r2SCAN predicts that Ag incorporated on the Ir sublattice in Ti<sub>4</sub>MnIr intermetallic [P4/mmm, no. 123] (1 out of 4) has a unit-cell edge length a of 3.071 Å, a c-axis lattice parameter of 9.684 Å, a ⟨d⟩ from the doped site to its 8 NNs of 2.732 Å and an atomic volume change ΔΩ/Ω<sub>0</sub> of 1.668 %.
HISS gives CaPdAuAg intermetallic [I-4m2, no. 119] a density of states within about 0.2 eV of the Fermi energy of 0.213 states/eV per atom and an average band velocity magnitude at E<sub>F</sub> of 10.87 10⁵ m/s.
HSE06 predicts that the (010) surface of Cs2Cd2SPo2 [C2/m] (9.4 Å film) has an ionization energy of 5.0 eV.
r2SCAN predicts that Cu incorporated on the Zn sublattice in TiZnIn<sub>2</sub> intermetallic [P4/mmm, no. 123] (1 out of 8) has a unit-cell edge length a of 4.239 Å, a c-axis lattice parameter of 4.106 Å, a ⟨d⟩ from the doped site to its 12 NNs of 2.946 Å and an atomic volume change ΔΩ/Ω<sub>0</sub> of -0.542 %.
DD-PBE0 gives As incorporated on the P sublattice (next to 4 Ga) in indium gallium phosphide (InGa<sub>7</sub>P<sub>8</sub>) [I-4m2, no. 119] (1 out of 16) a calculated max. energy gap near E<sub>F</sub> of 1.917 eV and a calculated HOMO-LUMO energy gap ΔE<sub>HL</sub> of 1.917 eV.
LDA predicts that MgScCu<sub>2</sub>Ga<sub>2</sub> intermetallic [P-3m1, no. 164] has a density of states within about 0.4 eV of the Fermi energy of 0.429 states/eV per atom.
BLYP predicts that Ti5Mn4Co [P4/mmm] has a density of states within about 0.2 eV of the Fermi energy of 0.897 states/eV per atom, a spin polarization P close to the Fermi level of -48.61 % and a maximum site-projected spin moment of 1.107 Bohr magnetons.
PBEsol gives CrPt<sub>5</sub> intermetallic [Cmmm, no. 65] a softest optical mode frequency at q = 0 (negative if unstable) of 96.83 1/cm.
PBEsol predicts that the (110) surface of calcium yttrium sulfide (CaYS<sub>2</sub>) [P4/mmm, no. 123] (5.5 Å thick film) has a calculated band gap of 0.0 eV.
PBEsol predicts that Ge incorporated on the Si sublattice in tungsten manganese silicide (WMn<sub>2</sub>Si) [P4/mmm, no. 123] (1 out of 8) (remark: doubtful) has a total magnetic moment per cell of 0.402 Bohr magnetons and a maximum site-projected spin moment of 0.031 Bohr magnetons.
r²SCAN+rVV10 gives the (0001) surface of barium chromium nitride (Ba<sub>3</sub>CrN<sub>3</sub>) [P6<sub>3</sub>/m, no. 176] (10.8 Å thick film) an ionization energy of 2.2 eV.
r²SCAN+rVV10 gives a neutral C interstitial defect in MnCo<sub>7</sub> intermetallic [Fm-3m, no. 225] (32-atom host supercell) (remark: doubtful) a total magnetic moment per cell of 61.71 Bohr magnetons.